GGA-PBEsol run on InGaZnO4 (amorphous, surface OH: 6.9 nm⁻²), band of the bend of OH bonded to two Zn (mixed with the bend of OH bonded to Ga and Zn; the higher in wavenumber of 2 such; 2 modes per cell) at the reacting site after the step O-H* + O-AlCl2* → (O)2AlCl* + HCl (earlier: AlCl3 monomer binds at O-H and loses Cl as HCl), 1.2 nm² per periodic cell (remark: such values missed their lab check in r2SCAN+rVV10; one small patch, and a learned potential made the glass; other bonds also changed, which the equation doesn't show; the product may have lower forms) finished: intensity-weighted ⟨ν̃_harm⟩ = 824 cm⁻¹
ωB97M-V/C-PCM//B3LYP-D4 run on cleavage of the Al–F bond in AlF2(H2O)3-F by aqueous HF, 3 additional explicit water molecules, 1 M etchant, pathway in which the metal first binds the incoming group (remark: this method missed its lab check) finished: Gibbs free energy change from the separated reactants to the product complex at 25 °C = -6.8 kJ/mol
HSE run on rhombohedral Bi2Se3 (R-3m, #166), Bi-site Pd (Pd_Bi) (remark: a charge may not be stable; this method missed its lab check on levels) finished: no-phonon line energy for electron trapping by the defect in charge state 0 = 0.46 eV, lattice relaxation energy for electron capture by the 0 charge state = 0.47 eV, mean phonon energy ħω for electron capture at q = 0 = 12 meV, Huang–Rhys factor S (lower bound, electron capture, q = 0) = 40.2, classical barrier height Eb for radiationless electron capture at defect charge 0 = 0.00 eV
GGA-PBEsol run on vacancy-compensated Sc-doped Hf0.5Zr0.5O2 (monoclinic, P21/c) with 12.5% Sc on cation sites and 3.12% vacancies on O sites, epitaxially strained to the (001) plane of the polar phase at -2% biaxial strain, in its own lowest-energy orientation, single Hf14Zr14Sc4O62 SQS (remark: not checked against measurements; the polar phase is strongly distorted) finished: total energy difference with respect to the Pca2_1 ferroelectric film = -26.6 meV per formula unit
HSE06 on r²SCAN geometries run on amorphous indium zinc oxide with an atomic In:Zn ratio of 1:1, O atom (bonded to 1 In and 3 Zn; 3.42 Å from the defect) at an O vacancy (charge 0; the missing O was bonded to 1 In and 2 Zn; nearest metals Zn at 1.7 Å, In at 1.8 Å, Zn at 2.3 Å, Zn at 3.4 Å and Zn at 3.5 Å) (remark: such values missed their lab check; a learned potential made the glass; the structure isn't a minimum in HSE06) finished: ¹⁷O NMR quadrupolar coupling parameter C_Q = 2.24 MHz
HISS run on (V_O + H) near the interface of β-Ga2O3(-201) with overlying amorphous Al2O3, a-Al2O3 side of interface 1, d = 1.4 Å (remark: one site in one model; a lower structure may be missing; the passivant doesn't stay bonded at the defect; its depth differs with its charge; not checked against measurements) finished: binding energy (positive if bound) relative to a free H atom (Fermi level at the VBM of β-Ga2O3) = 6.88 eV, binding energy (positive if bound) relative to a free H atom (Fermi level at mid-gap of β-Ga2O3) = 4.20 eV
ωB97M-V/SMD//B3LYP-D4 with no outer waters run on [TaO(C2O4)(OH)3]²⁻ in aqueous solution, distorted octahedral, singlet, ligand bound by 2 carboxyl O; ligand, in any protonation state: oxalate finished: intrinsic atomic orbital partial charge on tantalum = 1.88 e, IAO charge of oxalate = -1.52 e, IAO charge per coordinated OH group (avg.) = -0.50 e, partial charge of the oxo oxygen in the intrinsic atomic orbital basis = -0.87 e, IAO partial charge of the most positively charged hydrogen atom = 0.397 e
harmonic transition-state theory on RPBE//rev-vdW-DF2 run on BH3(a) → BH2(a) + H(a) on the Ir(111) surface with a preadsorbed boron density of 21.3 atoms/nm², slab cell with a surface area of 1.03 nm² (remark: the surface itself rearranges; the layer rearranges into a higher form than its reference, and a lower one may exist; the search may have missed a lower arrangement of the layer) finished: log10 k_fwd (s⁻¹) at 200 °C = 11.0, log10 k_fwd (s⁻¹) at 300 °C = 11.4, log10 k_fwd (s⁻¹) at 400 °C = 11.8, log₁₀(k_−1/s⁻¹), reverse step, per site with θ = 1 for each reacting adsorbate, T = 300 °C = 2.3, base-10 logarithm of the reactive sticking coefficient at 300 °C = 0.0